Calculated properties

We ran PET-OMat-S (machine-learned potential) on tetragonal PtTiZr in No. 129 (remark: without LO-TO splitting) and found that its ω$_{max}$(Γ) is 282 cm⁻¹.

We ran hybrid DFT (HSE06) on Cd4Zn2STe5 in P3m1 and found that its calculated energy band gap is 1.03 eV.

We ran DFT (PBEsol) on tetragonal InSeZr in No. 129 and found that its formation energy per atom is -0.81 eV per atom.

When NaLiAl2Se4 in I-4 is calculated with DFT (r2SCAN), the average volume per atom is 25.0 Å3/atom.